When an isolated sheet of HfZrTaSe$_6$ [No. 149] (layer number N = 1) is calculated with PBE+D3(BJ), the formation energy per atom is -1.01 eV atom⁻¹.

We ran PET-OMAD-S+D3(BJ) (machine-learned potential) on BiSbSeTe$_2$ [No. 12] and found that its formation energy per atom is -0.24 eV atom⁻¹.

We ran rVV10 on AlInN2 [R-3m] (remark: doubtful: it includes the strain energy of another functional's geometry) and found that its formation energy per atom is -0.34 eV atom⁻¹.

We ran DFT (LDA) on an isolated sheet of W$_2$MoS$_5$Se [No. 8] (layer number N = 1) (remark: doubtful: it includes the strain energy of another functional's geometry) and found that its formation energy per atom is -0.95 eV atom⁻¹.

We ran SevenNet-l3i5 (machine-learned potential) on TaNbWSe$_2$S$_4$ [No. 8] (remark: doubtful: it includes the strain energy of another functional's geometry) and found that its formation energy per atom is -0.87 eV atom⁻¹.

We ran PET-MAD-S 1.6 (machine-learned potential) on Ta$_2$MoC$_3$ [No. 12] and found that its formation energy per atom is -0.48 eV atom⁻¹.

When RuFe$_2$Co$_2$Ni [No. 107] is calculated with DFT-PBEsol, the formation energy per atom is 0.07 eV atom⁻¹.

When ordered Sc$_{0.375}$Ga$_{0.125}$Al$_{0.5}$N [No. 166] is calculated with DFT-PBE, the formation energy per atom is -1.26 eV atom⁻¹.

When an isolated sheet of ordered Hf$_{0.5}$Ti$_{0.5}$VO$_4$ is calculated with DFT-PBEsol, the formation energy per atom is -2.60 eV atom⁻¹.

We ran PET-OMat-S (machine-learned potential) on ordered CoAl$_{0.25}$Ga$_{0.75}$ [No. 229] and found that its formation energy per atom is -0.35 eV atom⁻¹.

We ran DFT-PBE on HfZr$_2$NbN$_4$ [No. 187] (remark: doubtful: it includes the strain energy of another functional's geometry) and found that its formation energy per atom is -1.73 eV atom⁻¹.

When Rb$_2$SnBr$_4$Cl$_2$ [No. 139] is calculated with SevenNet-l3i5 (machine-learned potential), the formation energy per atom is -1.38 eV atom⁻¹.

We ran DFT (LDA) on ScSbSe$_2$Te [No. 160] (remark: doubtful: it includes the strain energy of another functional's geometry) and found that its formation energy per atom is -0.81 eV atom⁻¹.

When Ta$_5$NbC$_6$ [No. 47] is calculated with PET-OMat-S (machine-learned potential), the formation energy per atom is -0.62 eV atom⁻¹.

When Al5InGa2N8 [Cm] is calculated with DFT (LDA) (remark: doubtful: it includes the strain energy of another functional's geometry), the formation energy per atom is -1.45 eV atom⁻¹.

We ran SevenNet-l3i5 (machine-learned potential) on PtNi2Si6 [P-3m1] and found that its formation energy per atom is -0.39 eV atom⁻¹.

When Si$_2$CN$_4$ [No. 41] is calculated with PET-OMat-S+D3(BJ) (machine-learned potential), the formation energy per atom is -0.79 eV atom⁻¹.

When TiNbMo$_2$ [No. 44] is calculated with DFT-PBEsol (remark: doubtful: it includes the strain energy of another functional's geometry), the formation energy per atom is -0.13 eV atom⁻¹.

We ran WC on Hf4C3N [Pm-3m] and found that its formation energy per atom is -1.40 eV atom⁻¹.

We ran DFT-PBE on ordered Hf$_{0.5}$Zr$_{0.5}$O$_2$ [No. 4] and found that its formation energy per atom is -3.45 eV atom⁻¹.

We ran DFT-PBE on CaMoS$_2$Cl [No. 119] (remark: doubtful: it includes the strain energy of another functional's geometry) and found that its formation energy per atom is -1.05 eV atom⁻¹.

When YScAlN$_3$ [No. 156] is calculated with PET-OMAD-S (machine-learned potential), the formation energy per atom is -1.64 eV atom⁻¹.

We ran revPBE on theta-aluminium oxide (remark: doubtful: it includes the strain energy of another functional's geometry) and found that its formation energy per atom is -2.75 eV atom⁻¹. In the lab, Al2O3 (corundum (α), R-3c) shows a formation enthalpy of -399.09 kcal/mol (298 K).

When a sheet of WMoTe4 [Cm] (1 layer) is calculated with AM05 (remark: doubtful: it includes the strain energy of another functional's geometry), the formation energy per atom is -0.09 eV atom⁻¹.